Calculated properties

WC predicts that the (100) surface plane of Zn2MnN3 (Cmc2_1) (14.1 Å film) (remark: not the ground state) has a density of states within about 0.2 eV of the Fermi level of 0.238 states/eV per atom, a spin polarisation near the Fermi level of -3.85 % and a largest spin moment on one atom of 1.634 μB.